Simulation summary

orthorhombic Ca₅Ir in Pnma by DFT (r2SCAN) => Vzz(Ir) 5.85 ×10²¹ V/m², quadrupole asymmetry parameter for iridium 0.17, magnitude of CQ(Ir) 115 MHz, Ir NQR frequency ν_NQR (highest line) 57.9 MHz
rhombohedral Pt₃ZnB in R3̄m by DFT (r2SCAN) => Vzz(Pt) -14.5 ×10²¹ V/m², quadrupole asymmetry parameter for platinum 0.36
monoclinic PtAu₃Bi₆ in P2₁/c by r2SCAN+rVV10 => Vzz(Pt) -7.42 ×10²¹ V/m², quadrupole asymmetry parameter for platinum 0.72
orthorhombic Pd₈Au₂Te in Immm by DFT (r2SCAN) => Vzz(Au) 1.60 ×10²¹ V/m², quadrupole asymmetry parameter for gold 0.68, magnitude of CQ(Au) 21.1 MHz, Au NQR frequency ν_NQR (highest line) 11.3 MHz
BaGa2Sb2 in R-3m by r2SCAN+rVV10 => Vzz(Ba) -0.08 ×10²¹ V/m², quadrupole asymmetry parameter for barium 0.00, magnitude of CQ(Ba) 0.436 MHz, Ba NQR frequency ν_NQR (highest line) 0.218 MHz
orthorhombic Sr₄FeIrO₈ in Cmmm by r2SCAN+U => Vzz(Ir) -20.2 ×10²¹ V/m², quadrupole asymmetry parameter for iridium 0.07, magnitude of CQ(Ir) 398 MHz, Ir NQR frequency ν_NQR (highest line) 199 MHz
Pd8Pt2In in C2/m by DFT (r2SCAN) => Vzz(Pt) -5.10 ×10²¹ V/m², quadrupole asymmetry parameter for platinum 0.07
tetragonal V₇Au in I4/mmm by DFT (r2SCAN) => Vzz(Au) 2.63 ×10²¹ V/m², quadrupole asymmetry parameter for gold 0.00, magnitude of CQ(Au) 34.7 MHz, Au NQR frequency ν_NQR (highest line) 17.4 MHz
orthorhombic Rh₄PtGa in Cmmm by DFT (r2SCAN) => Vzz(Pt) -9.01 ×10²¹ V/m², quadrupole asymmetry parameter for platinum 0.49
orthorhombic HoPt₂Si in Pnma by DFT (r2SCAN) => Vzz(Pt) -16.9 ×10²¹ V/m², quadrupole asymmetry parameter for platinum 0.41, quadrupole asymmetry parameter for silicon 0.29
monoclinic Ca₅Pt₂ in C2/c by DFT (r2SCAN) => Vzz(Pt) 8.55 ×10²¹ V/m², quadrupole asymmetry parameter for platinum 0.50
tetragonal La₂IrAuC in P4/mmm by DFT (r2SCAN) => Vzz(Ir) -73.5 ×10²¹ V/m², quadrupole asymmetry parameter for iridium 0.00
orthorhombic Sr₂IrCuIn₄ in Amm2 by DFT (r2SCAN) => Vzz(Ir) 13.4 ×10²¹ V/m², quadrupole asymmetry parameter for iridium 0.26, magnitude of CQ(Ir) 264 MHz, Ir NQR frequency ν_NQR (highest line) 134 MHz
orthorhombic Y₂IrPtGa₄ in Amm2 by DFT (r2SCAN) => Vzz(Ir) 11.1 ×10²¹ V/m², quadrupole asymmetry parameter for iridium 0.35, magnitude of CQ(Ir) 219 MHz, Ir NQR frequency ν_NQR (highest line) 112 MHz, Vzz(Pt) 16.3 ×10²¹ V/m², quadrupole asymmetry parameter for platinum 0.02
tetragonal CrPdPt₂ in P4/mmm by DFT (r2SCAN) => Vzz(Cr) 0.03 ×10²¹ V/m², Vzz(Pt) -6.26 ×10²¹ V/m²
cubic K₄NaHg₃F₁₂ in Im3̄m by DFT (r2SCAN) => Vzz(Hg) -9.95 ×10²¹ V/m²
orthorhombic CaPt₂Zn₅ in Immm by DFT (r2SCAN) => Vzz(Pt) 11.0 ×10²¹ V/m², quadrupole asymmetry parameter for platinum 0.79
RhIr2Ga3 in P4/mmm by DFT (r2SCAN) => Vzz(Ir) -1.08 ×10²¹ V/m², quadrupole asymmetry parameter for iridium 0.00, magnitude of CQ(Ir) 21.3 MHz, Ir NQR frequency ν_NQR (highest line) 10.7 MHz
orthorhombic CaAuIn₄ in Cmcm by DFT (r2SCAN) => Vzz(Au) 3.50 ×10²¹ V/m², quadrupole asymmetry parameter for gold 0.36
CaAuIn3 in P21/m by DFT (r2SCAN) => Vzz(Au) -12.9 ×10²¹ V/m², quadrupole asymmetry parameter for gold 0.75
tetragonal BaAu₂S₂ in I4₁/amd by r2SCAN+rVV10 => Vzz(Au) -51.2 ×10²¹ V/m², quadrupole asymmetry parameter for gold 0.27
tetragonal Mn₄NiIrAl₂ in P4̄m2 by DFT (r2SCAN) => Vzz(Ir) -3.87 ×10²¹ V/m², quadrupole asymmetry parameter for iridium 0.00
tetragonal La₂AuZn₃Ge₄ in P4̄m2 by DFT (r2SCAN) => Vzz(Au) -10.3 ×10²¹ V/m², quadrupole asymmetry parameter for gold 0.00
tetragonal RuAuZn₂ in P4/mmm by DFT (r2SCAN) => Vzz(Au) -22.6 ×10²¹ V/m², quadrupole asymmetry parameter for gold 0.00
tetragonal HfCuAu in I4mm by DFT (r2SCAN) => Vzz(Au) -4.95 ×10²¹ V/m², quadrupole asymmetry parameter for gold 0.00, magnitude of CQ(Au) 65.5 MHz, Au NQR frequency ν_NQR (highest line) 32.7 MHz
MgHg2CdS4 in I-42m by r2SCAN+rVV10 => Vzz(Hg) -1.81 ×10²¹ V/m², quadrupole asymmetry parameter for mercury 0.00
orthorhombic CaIr₂Zn₅ in Immm by DFT (r2SCAN) => Vzz(Ir) 5.87 ×10²¹ V/m², quadrupole asymmetry parameter for iridium 0.39
rhombohedral SrBiO₃ in R3̄ by DFT (r2SCAN) => Vzz(Bi) 6.59 ×10²¹ V/m²
LaZrPt in P4/nmm by DFT (r2SCAN) => Vzz(Pt) 2.13 ×10²¹ V/m², quadrupole asymmetry parameter for platinum 0.00
rhombohedral GaSnBiTe in R3m by r2SCAN+rVV10 => Vzz(Ga) -6.03 ×10²¹ V/m², magnitude of CQ(Ga) 24.9 MHz, Ga NQR frequency ν_NQR (highest line) 12.5 MHz, Vzz(Sn) -3.84 ×10²¹ V/m², Vzz(Bi) -5.34 ×10²¹ V/m², magnitude of CQ(Bi) 54.5 MHz
Mg6Rh2Au in P-3m1 by DFT (r2SCAN) => Vzz(Au) 2.18 ×10²¹ V/m², quadrupole asymmetry parameter for gold 0.00, magnitude of CQ(Au) 28.8 MHz, Au NQR frequency ν_NQR (highest line) 14.4 MHz
Hf2Ir3Pt3 in Pmmm by DFT (r2SCAN) => Vzz(Hf) 2.63 ×10²¹ V/m², magnitude of CQ(Hf) 214 MHz, Hf NQR frequency ν_NQR (highest line) 42.2 MHz